crystal, symmetry, method, remark, result
ZnZrO₃, Pnma, r²SCAN, -, hole effective mass (harmonic mean over directions) 1.033 m_e
Hg₃Te₂I₂, I2₁3, r²SCAN, -, hole effective mass (harmonic mean over directions) 0.987 m_e
AgHg2AlSe3S, Cm, MS0, -, hole effective mass (harmonic mean over directions) 0.245 m_e
NaInS₂, P3m1, HSE06, doubtful, hole effective mass (harmonic mean over directions) 0.697 m_e
ZrRuAl₂, F4̄3m, GGA-PBEsol, -, hole effective mass (harmonic mean over directions) 0.446 m_e; modulus of rigidity (Hill average) 41.01 GPa; Young's modulus E in the Hill approximation 113.3 GPa; C11 171.8 GPa; C12 152.3 GPa
Ga₂Al₂Te₃Se₃, Cm, vdW-DF-C09, -, hole effective mass (harmonic mean over directions) 0.335 m_e
SrPdBi2O6, R3, r²SCAN, doubtful: two programs disagree under PBEsol, hole effective mass (harmonic mean over directions) 4.704 m_e
RbKAuBi, P2₁/m, BEEF-vdW, doubtful, hole effective mass (harmonic mean over directions) 1.437 m_e
YAlO2S, P4mm, LAK, doubtful, hole effective mass (harmonic mean over directions) 0.861 m_e
Ba₂PtH₄, I4/mmm, BLYP+D3(BJ)-ATM, -, hole effective mass (harmonic mean over directions) 1.136 m_e; modulus of rigidity (Hill average) 13.33 GPa; Young's modulus E in the Hill approximation 35.77 GPa; C11 74.40 GPa; C12 21.12 GPa
BeLi₂SiTe₄, I4̄, TASK, -, hole effective mass (harmonic mean over directions) 0.430 m_e
SrB2ZrS3O3, P1, r²SCAN, doubtful, hole effective mass (harmonic mean over directions) 3.361 m_e